Simulation summary

Within ωB97M-V/SMD//B3LYP-D4 with 12 explicit outer waters, the aqueous equilibrium [Ni(C3H4N2)2(H2O)4]²⁺ ⇌ [Ni(C3H4N2)2(OH)(H2O)3]⁺ + H⁺ (ligand, in any protonation state: pyrazole) (remark: this method missed its lab check; the method's mean absolute error on like measurements is 1.6 log units) is found to have an ionisation constant pKa at 25 °C of 9.1 and a standard Gibbs free energy of reaction at 25 °C of 52.2 kJ mol⁻¹.
Within r²SCAN-D4/SMD//B3LYP-D4 with no outer waters and a literature proton hydration energy, the aqueous equilibrium [Zr(H3SiO4)2(OH)2(H2O)3] ⇌ [Zr(H3SiO4)2(OH)3(H2O)]⁻ + H2O + H⁺ (ligand, in any protonation state: silicate) (remark: the same calculation in ωB97M-V/SMD missed its lab check; the method's mean absolute error on like measurements is 4.0 log units) is found to have an ionisation constant pKa at 25 °C of 4.5.
the acid-base equilibrium [TeO(C₂O₄)(OH)₃]⁻ + H₂O ⇌ H⁺ + [TeO(C₂O₄)(OH)₄]²⁻ in water (ligand, in any protonation state: oxalate) was studied in ωB97M-V/SMD//B3LYP-D4 with 12 explicit outer waters plus a DLPNO-CCSD(T) correction found without them (remark: the same calculation in ωB97M-V/SMD missed its lab check; the method's mean absolute error on like measurements is 1.9 log units), where its ionisation constant pKa at 25 °C equals 6.8.
Within ωB97M-V/SMD//B3LYP-D4 with no outer waters and a literature proton hydration energy, the aqueous equilibrium [Sn(H3SiO4)(H2O)4]⁺ ⇌ [Sn(H3SiO4)(OH)(H2O)2] + H2O + H⁺ (ligand, in any protonation state: silicate) (remark: this method missed its lab check; the method's mean absolute error on like measurements is 4.1 log units) is found to have an ionisation constant pKa at 25 °C of -0.6 and a standard Gibbs free energy of reaction at 25 °C of -3.4 kJ mol⁻¹.
the formation of [Sc(C₆H₄O₂)(H₂O)₄]⁺(aq) from [Sc(C₆H₅O₂)(H₂O)₆]²⁺(aq) with release of H⁺ and 2 H₂O into solution (ligand, in any protonation state: catecholate) was studied in PBE0-D3(BJ)/SMD//B3LYP-D4 with 12 explicit outer waters (remark: the same calculation in ωB97M-V/SMD missed its lab check; the method's mean absolute error on like measurements is 2.2 log units), where its ionisation constant pKa at 25 °C equals -7.4.
the aqueous equilibrium [Co(C2H7O7P2)(H2O)4]²⁺ ⇌ [Co(C2H6O7P2)(H2O)4]⁺ + H⁺ (ligand, in any protonation state: 1-hydroxyethane-1,1-diphosphonate) was studied in LC-ωPBE-D3(BJ)/SMD//B3LYP-D4 with no outer waters and a literature proton hydration energy (remark: the same calculation in ωB97M-V/SMD missed its lab check; the method's mean absolute error on like measurements is 4.1 log units), where its ionisation constant pKa at 25 °C equals -7.0.
Within r²SCAN-D4/SMD//B3LYP-D4 with 12 explicit outer waters, the aqueous equilibrium [Pb(C2O4)(H2O)3] ⇌ [Pb(C2O4)(OH)(H2O)2]⁻ + H⁺ (ligand, in any protonation state: oxalate) (remark: the same calculation in ωB97M-V/SMD missed its lab check; the method's mean absolute error on like measurements is 2.6 log units) is found to have an ionisation constant pKa at 25 °C of 5.9.
Within r²SCAN-D4/SMD//B3LYP-D4 with 12 explicit outer waters, the dissociation step [Co(SO₄)(H₂O)₅]⁺ = [Co(SO₄)(OH)(H₂O)₄] + H⁺ (aqueous) (ligand, in any protonation state: sulfate) (remark: the same calculation in ωB97M-V/SMD missed its lab check; the method's mean absolute error on like measurements is 2.6 log units) is found to have an ionisation constant pKa at 25 °C of 3.0.
Within PBE0-D3(BJ)/SMD//B3LYP-D4 with no outer waters and a literature proton hydration energy, the loss of H⁺ from the neutral complex [WO(H₂PO₄)₂(OH)₂(H₂O)] to give [WO₂(H₂PO₄)₂(OH)(H₂O)]⁻ in water (ligand, in any protonation state: phosphate) (remark: the same calculation in ωB97M-V/SMD missed its lab check; the method's mean absolute error on like measurements is 4.1 log units) is found to have an ionisation constant pKa at 25 °C of -3.4.
Within DLPNO-CCSD(T)/CBS//B3LYP-D4 plus ωB97M-V/SMD solvation with no outer waters and a literature proton hydration energy, the aqueous equilibrium [Au(CH2N5)(H2O)] ⇌ [Au(CH2N5)(OH)]⁻ + H⁺ (ligand, in any protonation state: 5-aminotetrazolate) (remark: the same calculation in ωB97M-V/SMD missed its lab check; the method's mean absolute error on like measurements is 4.4 log units) is found to have an ionisation constant pKa at 25 °C of 5.0.
Within PBE0-D3(BJ)/SMD//B3LYP-D4 with no outer waters and a literature proton hydration energy, the aqueous equilibrium [Mg(C2HO4)(H2O)4]⁺ ⇌ [Mg(C2O4)(H2O)4] + H⁺ (ligand, in any protonation state: oxalate) (remark: the same calculation in ωB97M-V/SMD missed its lab check; the method's mean absolute error on like measurements is 4.1 log units) is found to have an ionisation constant pKa at 25 °C of 1.5.
the aqueous equilibrium [Bi(C2HO4)(H2O)6]²⁺ ⇌ [Bi(C2O4)(H2O)6]⁺ + H⁺ (ligand, in any protonation state: oxalate) was studied in DLPNO-CCSD(T)/CBS//B3LYP-D4 plus ωB97M-V/SMD solvation with no outer waters and a literature proton hydration energy (remark: the same calculation in ωB97M-V/SMD missed its lab check; the method's mean absolute error on like measurements is 4.4 log units), where its ionisation constant pKa at 25 °C equals -5.8.